Computed values

r2SCAN predicts that polar orthorhombic (Pca21) ZrO2 with Gd on 6.25% of the cation sites and Ta on 6.25% of the cation sites (stress-free, one quasi-random Zr28Gd2Ta2O64 cell) has a mean static permittivity (at fixed strain) of 26.6, a static permittivity along the long axis a (at fixed strain) of 22.3, a static permittivity along b (at fixed strain) of 29.1 and a static permittivity along the polar axis c (at fixed strain) of 28.4.
r2SCAN+rVV10 with PBEsol's Born charges and ε∞ gives perovskite-structured KTaO3 ((001) film at 0% biaxial strain, space group Pm-3m, pseudocubic axes a ≤ b, single domain at 0 K and fixed strain) (remark: this method missed its lab check; the soft mode is very sensitive to the pseudopotentials) a mean static permittivity of 223, a static permittivity normal to the film of 218, a static permittivity along a of 225, a static permittivity along b of 225 and a static permittivity along c of 218.
LDA gives Hf-substituted perovskite SrTiO3 (1 Hf on Ti sites per 4 formula units) ((001) film at +1% biaxial strain, space group P1, pseudocubic axes a ≤ b, single domain at 0 K and fixed strain) (remark: the same calculation in r2SCAN+rVV10 missed its lab check; for one orientation of the dopants; the cell is polar, so this may be a frozen ferroelectric's response; omits the quantum motion that keeps real SrTiO3 non-polar) a mean static permittivity of 71.4, a static permittivity normal to the film of 68.7, a static permittivity along a of 69.0, a static permittivity along b of 76.3 and a static permittivity along c of 68.7.
PBEsol gives oxygen-deficient Er-doped rutile TiO2 (2 Ti-site Er and 1 O vacancy in 16 f.u.) (lowest arrangement found, stress-free, space group P1, the ideal rutile cell's axes a ≤ b, single domain at 0 K and fixed strain) (remark: the same calculation in r2SCAN+rVV10 missed its lab check; the rutile cell can't hold a distortion that may lower it; the cell is polar, so this may be a frozen ferroelectric's response; undoped rutile TiO2 comes out much too soft) a mean static permittivity of 90.8, a static permittivity along a of 68.7, a static permittivity along b of 64.0 and a static permittivity along c of 140.